DFT results

When solid W(C9H14N2)(CO)5 (C9H14N2 has SMILES C=CCN1[C-]=[N+](CC=C)CC1) (molecular crystal, space group P21/c, 4 formula units per primitive cell) is calculated with r²SCAN+rVV10//rev-vdW-DF2 (remark: the same calculation in rev-vdW-DF2 missed its lab check on differences between like compounds), the static sublimation energy without vibrational contributions is 140.8 kJ mol⁻¹ and the enthalpy of sublimation at 298 K is 135.6 kJ mol⁻¹. When a Cr atom occupying a Si lattice site (Cr_{Si}) in zinc-blende Si₀.₅Ge₀.₅ (an ordered alloy, charge -1, spin 3/2, about C3v symmetry, nucleus: Ge with 3 Si at 2.37 to 2.40 Å and 1 Cr at 2.46 Å, 2.46 Å from the atom with the most spin, mean of 3 alike) is calculated with DD-PBE0 on HSE06 geometries (remark: may be spin-contaminated; the isotropic part lacks core polarization), the isotropic ⁷³Ge hyperfine constant is 22.6 MHz and the ⁷³Ge dipolar hyperfine constant T (A∥ = a_iso + 2T) is 1.90 MHz. We ran r²SCAN on HSE06 geometries on a Nb atom occupying a Zr lattice site (Nb_{Zr}) in m-ZrO₂ (charge -1, spin 1, about C1 symmetry, nucleus: O with 3 Zr at 2.15 to 2.22 Å and 1 Nb at 2.28 Å, 2.28 Å from the atom with the most spin) and found that its quadrupolar coupling constant χ of oxygen-17 is 0.43 MHz and its N↑ − N↓ in the atom's Voronoi cell is 0.046 electrons. When the band of the rock of CH3 bonded to C (the 2nd highest in wavenumber of 5 such; 4 modes per cell) at the reacting site after the step Si-H* + Mo(NtBu)2(NMe2)2 → Si-Mo(NtBu)2(NMe2)* + HNMe2 on dimerized Si(100) slab (2×1 reconstruction, one terminal H per dimer atom) (1.2 nm² cell) is calculated with rev-vdW-DF2 (remark: the product may have lower forms), the intensity-weighted centroid of the harmonic frequencies is 1007 1/cm. We ran TASK on r²SCAN+rVV10 geometries on 2H-MoSe₂:I (P63/mmc, 6.25% Se-site substitution, [I] = 2.0×10²¹ cm⁻³) (bulk layered crystal, periodic array of neutral dopants, at the undoped r2SCAN+rVV10 lattice, no spin-orbit coupling) (remark: not checked against measurements; one dopant per cell can't show mixed charge states) and found that its number of free electrons per dopant atom is 1. When Ta in an interstitial position (Taᵢ) in GaN (net spin 1 μB at charge +4 and 0 μB at charge +3, in a metastable form at charge +4) is calculated with DFT (r2SCAN) (remark: the same atoms are lower as another defect; an unsure charge correction; such barriers missed their lab check, and real ones can be far lower), the Marcus electron-capture barrier, q = +4 is 0.79 eV, the classical hole capture barrier at charge +3 from the configuration coordinate diagram is 0.07 eV and the Marcus-theory energy barrier to hole capture, initial charge +3 is 0.07 eV. We ran RPBE ΔSCF on r²SCAN+rVV10 geometries on an O atom (bonded to S) of intact adsorbed MeSO3H on adsorbate-free W (110) facet (coverage 0.88 per nm²) (remark: not checked against measurements; at best metastable, as a reacted form is lower; a charge-transfer final state, so the main line may lie higher) and found that its core-level O 1s binding-energy shift (relative to O bonded to S in gaseous MeSO3H, after adding the adsorbate-free surface's work function) is -1.09 eV. We ran r²SCAN+rVV10 on rescaled r²SCAN geometries on one S atom captured by the N monovacancy in Ti₂N (space group P4₂/mnm) (S next to 6 Ti, including the vacancy's formation, S taken from S2 gas, removed N referred to the pure element) (remark: not checked against measurements) and found that its energy of solution ΔE_sol (ZPE not included) is 1.81 eV and its dissolution energy with r2SCAN zero-point correction is 1.87 eV. When the gas-phase abstraction Ru(CH2CHCH2)2(cod) + H → Ru(cyclo[CH2CH2CHCHCH2CHCHCH])(CH2CHCH2)2 + H2 (cod: 1,5-cyclooctadiene) is calculated with ωB97M-V//ωB97X-D3(BJ), the Eckart tunnelling factor κ at 100 °C for the highest TS is 3, the Eckart tunnelling factor κ at 200 °C for the highest TS is 2, the Eckart tunnelling factor κ at 300 °C for the highest TS is 1.6 and the Eckart tunnelling factor κ at 400 °C for the highest TS is 1.4. We ran HSE06 ΔSCF on r²SCAN geometries on a vacancy–F defect pair (V_{O}–F_{O}) in rutile (TiO₂) (charge +3, atom: Ti with 4 O at 1.76 to 1.91 Å and 1 F at 2.07 Å, 2.1 Å from the defect) (remark: such values missed their lab check, which had only other elements) and found that its Ti 2p core-level binding energy shift from the defect-free crystal is -0.22 eV. When a Se–O defect pair (Se_{As}–O_{As}) in GaAs (charge +1, spin 1/2, about Cs symmetry, nucleus: As with 4 Ga at 2.43 to 2.46 Å, 6.32 Å from the atom with the most spin) is calculated with r²SCAN on HSE06 geometries (remark: this charge is never the stable one; the isotropic part lacks core polarization; in a test radical the isotropic part was over 25% off the all-electron value), the ⁷⁵As isotropic hyperfine coupling constant a_iso is 18.3 MHz and the ⁷⁵As anisotropic hyperfine constant b (A∥ = a + 2b) is 5.04 MHz. When a surface Al atom (bonded to 3 N, and to N of the adsorbate; level with the adsorbate-free surface's top heavy atom) beside intact adsorbed Hf(NMe2)4 on bare AlN(10-10) (coverage 0.59 per nm²) is calculated with r²SCAN+rVV10 (remark: partly dissociated, with a bond stretched by over 18%), the minimum Al–N bond length is 1.87 Å, the longest Al-N bond distance is 1.90 Å and the Al–N bond length to the adsorbate is 1.93 Å. We ran r²SCAN on HSE06 geometries on a Zn–S defect pair (Zn_{Ga}–S_{O}) in β-Ga₂O₃ (charge 0, spin 1/2, on the Ga site with 4 O at a mean 1.84 Å and the O site with 3 Ga at a mean 1.91 Å, about Cs symmetry, nucleus: O with 3 Ga at 1.84 to 1.94 Å, 3.08 Å from the atom with the most spin, mean of 2 alike) (remark: this charge is never the stable one; in a test radical the isotropic part was over 25% off the all-electron value) and found that its ¹⁷O isotropic hyperfine coupling constant is -5.48 MHz and its uniaxial hyperfine constant b of the oxygen-17 nucleus (A∥ = a + 2b) is -3.52 MHz. We ran LDA on r²SCAN+rVV10 geometries on a ferroelectric o-phase (Pca21) Hf₀.₅Zr₀.₅O₂ (001) layer between two grounded Ta (110) contacts (8 cation planes thick, ordered alloy, bcc Ta strained to fit the film, abrupt single-domain model, polarization counted from cubic fluorite) (remark: the same calculation in HSE06 missed its lab check) and found that its electron barrier height for polarization directed away from the interface is 0.88 eV and its E_C − E_F at the interface that the polarisation points towards is 1.43 eV. We ran HSE06 on r²SCAN geometries on an In atom (bonded to 5 O at 2.08 to 2.18 Å) in amorphous indium gallium zinc oxide with an atomic ratio of In:Ga:Zn = 3:2:1 (defect-free, quenched sample 3) (remark: such values missed their lab check, which had only other elements; a learned potential made the glass) and found that its ¹¹⁵In quadrupole coupling C_Q (eQV_zz/h) is 162 MHz. When a Mg–Be defect pair (Mg_{B}–Be_{B}) in c-BN (charge -1, spin 1/2, about Cs symmetry, nucleus: Mg with 4 N at 1.82 to 1.85 Å, part of the defect, 1.85 Å from the atom with the most spin) is calculated with PBEsol on HSE06 geometries (remark: the isotropic part lacks core polarization), the A_iso(²⁵Mg) is 1.96 MHz and the anisotropic ²⁵Mg hyperfine coupling constant b (A∥ = a + 2b) is -3.34 MHz.